DFT results

Task: estimate the HSE06 result for orthorhombic GaCd2AgO4 (No. 31).
Answer: energy of formation -1.1 eV/atom

Task: estimate the optB88-vdW result for orthorhombic ordered In0.2Ga0.8Sb (No. 44) (remark: doubtful: it includes the strain energy of another functional's geometry).
Answer: energy of formation -0.1 eV/atom

Task: estimate the MACE-MPA-0 (machine-learned potential) result for monoclinic MnTi4Hf (No. 12).
Answer: energy of formation -0.1 eV/atom

Q: What does PET-MAD-S 1.6 (machine-learned potential) give for RuPt3 (Pmmm)?
A: The energy of formation is 0.0 eV/atom.

Q: What does r2SCAN-L give for trigonal RhCaTlI6 (No. 149)?
A: The energy of formation is -1.0 eV/atom.

Task: estimate the MACE-MPA-0 (machine-learned potential) result for monoclinic Ga2AlK3O6 (No. 12).
Answer: energy of formation -2.0 eV/atom

Task: estimate the SCAN result for hexagonal AlAuHf (No. 187) (remark: doubtful: it includes the strain energy of another functional's geometry).
Answer: energy of formation -0.8 eV/atom

Q: What does PBEsol give for Ag3Cu2In (P-6m2)?
A: The energy of formation is 0.1 eV/atom.

Task: estimate the r2SCAN result for tetragonal ordered Mg0.25Cd0.75Te (No. 121).
Answer: energy of formation -0.7 eV/atom

Task: estimate the PET-OMAD-S (machine-learned potential) result for tetragonal ordered Mg0.5Cd0.5PtIn (No. 115).
Answer: energy of formation -0.5 eV/atom

Task: estimate the PBEsol result for LiScTe2 (R-3m).
Answer: energy of formation -1.2 eV/atom

Task: estimate the PET-OMAD-S (machine-learned potential) result for orthorhombic W2NbC2N (No. 38).
Answer: energy of formation -0.5 eV/atom

Task: estimate the PET-MAD-S 1.6 (machine-learned potential) result for tetragonal YCd2Si2 (No. 139).
Answer: energy of formation -0.2 eV/atom

Q: What does PET-OMat-S (machine-learned potential) give for IrSi (P4/nmm)?
A: The energy of formation is -0.5 eV/atom.
When IrSi (Pnma) is measured, the formation enthalpy is -134 kJ/mol (298 K).

Q: What does PBEsol give for Ti5Sn (Cmmm)?
A: The energy of formation is -0.2 eV/atom.

Q: What does LAK give for tetragonal CuZnHf4 (No. 123)?
A: The energy of formation is -0.2 eV/atom.